Simulation summary

Calculations on the reaction O-H* + AlHMe2 → O-AlMe2* + H2 (first ligand exchange) on hydroxylated monoclinic HfO2(-111), with 2.3 terminal OH and 2.3 bridging OH per nm² (1.31 nm² cell) with r2SCAN+rVV10 yield a final-state Al–O bond length (new bond) of 1.77 Å.